Computed values

hybrid DFT (HSE06) run on B3NAs2 (P3m1) (remark: doubtful) finished: computed lowest direct band-gap energy E_dir = 0.272 eV
DFT (LDA) run on Pt6CrSb (P4/mmm) (remark: doubtful: it includes the strain energy of another functional's geometry) finished: E_f = -0.1 eV per atom
BEEF-vdW run on Sc3Y4 (I4/mmm) finished: computed bandgap = 0.0 eV
PET-OMat-S (machine-learned potential) run on HgInLaTe3 (Cmcm) finished: lowest zone-center optical phonon frequency (negative if imaginary) = 16.40 cm⁻¹
PBEsol+SOC run on AlCoIrTi (F-43m) finished: electronic density of states near the Fermi level (within about 0.2 eV) = 0.389 states/eV per atom, largest on-site spin moment = 0.936 μB, maximum absolute site-resolved orbital moment m_orb = 0.013 μB
PBEsol+DMFT run on BiInNiPd (P4mm) finished: computed bandgap = 0.0 eV
optB88-vdW run on GaBP2 (P-4m2) finished: lowest zone-center optical phonon frequency (negative if imaginary) = 165.0 cm⁻¹
N12 run on SnEu2SeTe2 (Immm) (remark: doubtful: it includes the strain energy of another functional's geometry) finished: E_f = -1.2 eV per atom
PET-OMat-S (machine-learned potential) run on MnMgSi (P4/nmm), ε_[001] = +1.2%, uniaxial finished: strain-induced change in total energy = 0.914 meV atom⁻¹, σ (uniaxial, tension positive) = 1.586 GPa
PET-OMat-S (machine-learned potential) run on In3Ni2Zr (P6/mmm) (remark: without LO-TO splitting) finished: top zone-centre optical mode = 274 cm⁻¹
DFT-PBEsol run on MgCd2Te3 (P3m1) (remark: doubtful) finished: total (electronic + ionic) dielectric constant = 10
DFT-PBEsol run on AlCuAg2Se4 (I-4), ε_[001] = +1.2%, uniaxial finished: electronic density of states near the Fermi level (within about 0.2 eV) = 0.717 states/eV per atom, strain-induced change in total energy = 0.175 meV atom⁻¹, σ (uniaxial, tension positive) = 0.257 GPa
MACE-MPA-0 (machine-learned potential) run on RhIrBaO6 (P312), pressure: 8 GPa finished: volume = 14 Å^3/atom
hybrid DFT (HSE06) run on Sn2NiBa (Cmcm) finished: lowest zone-center optical phonon frequency (negative if imaginary) = 55.98 cm⁻¹
BLYP run on LiGeBiSe3 (P3m1), ordering with P3m1 symmetry, 50% of pairs unlike finished: energy relative to the P3m1 ordering with 33% unlike pairs = -5.959 meV atom⁻¹
WC run on Bi2AgF8 (C2/m) finished: volume = 13 Å^3/atom
hybrid DFT (HSE06) run on IrYGe2 (Cmcm) finished: computed bandgap = 0.0 eV
DFT-PBEsol run on Ni9ZnBi2 (P4/mmm) finished: E_f = 0.0 eV per atom
DFT (LDA) run on manganese disulfide (P63mc), -3.6% (0001) biaxial strain (remark: doubtful) finished: MCA energy (positive for easy-axis anisotropy) = -0.104 meV atom⁻¹, K_u = -1.117 MJ/m³, orbital moment of the most magnetic element = 0.000 μB, strain-induced change in total energy = 12.94 meV atom⁻¹, mean in-plane stress σ_∥ (positive = tensile) = -4.002 GPa
PET-OMat-S (machine-learned potential) run on NiRh6Mg (C2/m) finished: lowest zone-center optical phonon frequency (negative if imaginary) = 113.1 cm⁻¹
TASK run on C6H10Te6 (C2), pressure: 6 GPa finished: electronic density of states near the Fermi level (within about 0.4 eV) = 0.123 states/eV per atom
DFT (r2SCAN) run on CuGeF4 (C2/c), on the lattice of MnGeF4 finished: magnetic moment per atom = 0.2 μB/atom
DFT (r2SCAN) run on Sn2CuAuPd4 (Pmmm), -3% (001) biaxial strain finished: electronic density of states near the Fermi level (within about 0.2 eV) = 0.490 states/eV per atom, strain-induced change in total energy = 16.54 meV atom⁻¹, mean in-plane stress σ_∥ (positive = tensile) = -5.980 GPa
hybrid DFT (HSE06) run on Cu5Ag2 (I4/mmm) finished: electronic density of states near the Fermi level (within about 0.2 eV) = 0.234 states/eV per atom
DFT (r2SCAN) run on MoO3 (P6/mmm) finished: electronic density of states near the Fermi level (within about 0.2 eV) = 0.152 states/eV per atom, average v_F = 5.912 10⁵ m/s
BLYP+D3 run on Rb3K3H4Cl2 (C2) finished: m_e* = 0.63 m0
DFT (LDA) run on Co6Pd2SiGe3 (P3m1) finished: electronic density of states near the Fermi level (within about 0.4 eV) = 0.954 states/eV per atom, largest on-site spin moment = 0.001 μB
EAM (force field) run on Ni4Au2Pt (Cmmm) finished: volume = 13 Å^3/atom
rev-vdW-DF2 run on PbAs (P-3m1) finished: electronic density of states near the Fermi level (within about 0.2 eV) = 0.390 states/eV per atom, average v_F = 6.002 10⁵ m/s, relative energy vs. the C2/m polymorph = 118.6 meV atom⁻¹
HLE17 run on magnesium antimonate (P-421m) (remark: doubtful) finished: harmonic average of the effective mass of holes over crystal directions = 7.345 m0
DFT-PBEsol run on HfMnAuRh (F-43m), on the lattice of HfMnIrRh finished: magnetic moment per atom = 1.0 μB/atom
SevenNet-l3i5 (machine-learned potential) run on Ga5Ni2Pt2Ru (P4mm), pressure: 6 GPa finished: volume = 13 Å^3/atom